Simulation summary

Compound, Symmetry, Case, Theory, Remark, Result
Ba2MnTeO6, Fm-3m, -0.75% biaxial strain in the (001) plane, PBEsol+DMFT, not the ground state, maximum long-time d-shell magnetic moment in the paramagnetic phase 4.800 μB; highest instantaneous on-site magnetic moment of the d electrons 4.821 μB
Sc₂Co₃Ga, R3̄m, uniaxial strain ε = -1% along [11̄00], PBEsol+DMFT, -, maximum long-time d-shell magnetic moment in the paramagnetic phase 0.308 μB; highest instantaneous on-site magnetic moment of the d electrons 1.453 μB; effective mass enhancement 1.423
VFeRhPt, Pmmm, uniaxial strain ε = +1% along [001], PBEsol+DMFT, -, maximum long-time d-shell magnetic moment in the paramagnetic phase 1.731 μB; highest instantaneous on-site magnetic moment of the d electrons 2.383 μB; effective mass enhancement 2.820
TaWMo₂Si₈, Pmmm, -, PBEsol+DMFT, -, maximum long-time d-shell magnetic moment in the paramagnetic phase 0.051 μB; highest instantaneous on-site magnetic moment of the d electrons 1.675 μB; effective mass enhancement 1.027
antiperovskite Co₃PdN, -, -, PBEsol+DMFT, -, maximum long-time d-shell magnetic moment in the paramagnetic phase 1.092 μB; highest instantaneous on-site magnetic moment of the d electrons 1.703 μB; effective mass enhancement 3.244
LiZrRhPb, F4̄3m, -, PBEsol+DMFT, -, maximum long-time d-shell magnetic moment in the paramagnetic phase 0.000 μB; highest instantaneous on-site magnetic moment of the d electrons 1.186 μB
MnCuAl₂, P4/mmm, -, PBEsol+DMFT, -, maximum long-time d-shell magnetic moment in the paramagnetic phase 2.122 μB; highest instantaneous on-site magnetic moment of the d electrons 2.645 μB
Mo₂N, R3̄m, -, PBEsol+DMFT, -, maximum long-time d-shell magnetic moment in the paramagnetic phase 0.070 μB; highest instantaneous on-site magnetic moment of the d electrons 1.742 μB; effective mass enhancement 1.133
Sc₂NbSiO₇, Cm, -, PBEsol+DMFT, -, maximum long-time d-shell magnetic moment in the paramagnetic phase 0.760 μB; highest instantaneous on-site magnetic moment of the d electrons 1.487 μB
NbWS₄, Amm2, -, PBEsol+DMFT, -, maximum long-time d-shell magnetic moment in the paramagnetic phase 0.226 μB; highest instantaneous on-site magnetic moment of the d electrons 1.688 μB; effective mass enhancement 1.131
VFe₃, I4/mmm, -, PBEsol+DMFT, -, maximum long-time d-shell magnetic moment in the paramagnetic phase 1.568 μB; highest instantaneous on-site magnetic moment of the d electrons 2.272 μB; effective mass enhancement 3.187
Co₃NiSi₈, Pm3̄m, -, PBEsol+DMFT, -, maximum long-time d-shell magnetic moment in the paramagnetic phase 0.000 μB; highest instantaneous on-site magnetic moment of the d electrons 1.275 μB; effective mass enhancement 1.076
Ta₂MoN₃, R32, -, PBEsol+DMFT, -, maximum long-time d-shell magnetic moment in the paramagnetic phase 0.094 μB; highest instantaneous on-site magnetic moment of the d electrons 1.657 μB; effective mass enhancement 1.056
W₄Rh, R3̄m, -, PBEsol+DMFT, -, maximum long-time d-shell magnetic moment in the paramagnetic phase 0.148 μB; highest instantaneous on-site magnetic moment of the d electrons 1.299 μB; effective mass enhancement 1.054
Mn₃FeAu₂C₂, Pm, -, PBEsol+DMFT, -, maximum long-time d-shell magnetic moment in the paramagnetic phase 2.575 μB; highest instantaneous on-site magnetic moment of the d electrons 2.987 μB
MoNAs, C2/m, -, PBEsol+DMFT, -, maximum long-time d-shell magnetic moment in the paramagnetic phase 0.094 μB; highest instantaneous on-site magnetic moment of the d electrons 1.726 μB; effective mass enhancement 1.087
MnNi7, Fm-3m, -2.25% biaxial strain in the (001) plane, PBEsol+DMFT, -, maximum long-time d-shell magnetic moment in the paramagnetic phase 3.518 μB; highest instantaneous on-site magnetic moment of the d electrons 3.679 μB
NbPtGa, F-43m, -, PBEsol+DMFT, -, maximum long-time d-shell magnetic moment in the paramagnetic phase 0.000 μB; highest instantaneous on-site magnetic moment of the d electrons 1.724 μB
Mn₅NiSn₂N₂, I4/mmm, -, PBEsol+DMFT, -, maximum long-time d-shell magnetic moment in the paramagnetic phase 3.091 μB; highest instantaneous on-site magnetic moment of the d electrons 3.363 μB
Ti2C, P-3m1, -, PBEsol+DMFT, -, maximum long-time d-shell magnetic moment in the paramagnetic phase 0.117 μB; highest instantaneous on-site magnetic moment of the d electrons 1.561 μB; effective mass enhancement 1.132
HfZrTiN₃, C2, -, PBEsol+DMFT, -, maximum long-time d-shell magnetic moment in the paramagnetic phase 0.165 μB; highest instantaneous on-site magnetic moment of the d electrons 1.454 μB; effective mass enhancement 1.155
Cr3Al, Fm-3m, -, PBEsol+DMFT, -, maximum long-time d-shell magnetic moment in the paramagnetic phase 1.522 μB; highest instantaneous on-site magnetic moment of the d electrons 2.584 μB; effective mass enhancement 2.885
Hf₂MoPd, Fm3̄m, -, PBEsol+DMFT, -, maximum long-time d-shell magnetic moment in the paramagnetic phase 0.027 μB; highest instantaneous on-site magnetic moment of the d electrons 1.680 μB; effective mass enhancement 1.045
LaNiAs, I41md, on the lattice of LaPtAs, PBEsol+DMFT, -, maximum long-time d-shell magnetic moment in the paramagnetic phase 0.081 μB; highest instantaneous on-site magnetic moment of the d electrons 0.996 μB; effective mass enhancement 1.244
L12 Ni₃Al, -, -, PBEsol+DMFT, -, maximum long-time d-shell magnetic moment in the paramagnetic phase 0.151 μB; highest instantaneous on-site magnetic moment of the d electrons 0.999 μB; effective mass enhancement 1.663
L12 VRh₃, -, -, PBEsol+DMFT, -, maximum long-time d-shell magnetic moment in the paramagnetic phase 0.138 μB; highest instantaneous on-site magnetic moment of the d electrons 1.858 μB; effective mass enhancement 1.203
TiAgInSn, Pmmm, -, PBEsol+DMFT, -, maximum long-time d-shell magnetic moment in the paramagnetic phase 0.246 μB; highest instantaneous on-site magnetic moment of the d electrons 1.717 μB; effective mass enhancement 1.210
HfPtNiGa, P6̄m2, -, PBEsol+DMFT, -, maximum long-time d-shell magnetic moment in the paramagnetic phase 0.056 μB; highest instantaneous on-site magnetic moment of the d electrons 1.023 μB; effective mass enhancement 1.088
face-centered cubic V, -, -, PBEsol+DMFT, -, maximum long-time d-shell magnetic moment in the paramagnetic phase 0.361 μB; highest instantaneous on-site magnetic moment of the d electrons 1.952 μB; effective mass enhancement 1.377
VTa₂N₃, R32, with the lattice vectors of VW₂N₃, PBEsol+DMFT, -, maximum long-time d-shell magnetic moment in the paramagnetic phase 0.028 μB; highest instantaneous on-site magnetic moment of the d electrons 1.635 μB; effective mass enhancement 1.111
HfTiN₂Br₂, P2/m, -, PBEsol+DMFT, -, maximum long-time d-shell magnetic moment in the paramagnetic phase 0.045 μB; highest instantaneous on-site magnetic moment of the d electrons 1.307 μB
Nb₂IrCo₃, R3̄m, with the lattice vectors of Zr₂IrCo₃, PBEsol+DMFT, -, maximum long-time d-shell magnetic moment in the paramagnetic phase 0.418 μB; highest instantaneous on-site magnetic moment of the d electrons 1.765 μB; effective mass enhancement 1.460